* Ga2PdCo2IrMn2 (P-4m2, no. 115), +2.4% (001) biaxial strain, out-of-plane dimension fixed: r²SCAN (remark: doubtful) energy relative to the unstrained cell 16.41 meV/atom
* CoMnV6 (Cmmm, no. 65), biaxially strained by +0.75% in the (010) plane: PET-OMat-S (machine-learned potential) energy relative to the unstrained cell 1.543 meV/atom, mean in-plane stress, positive in tension 2.642 GPa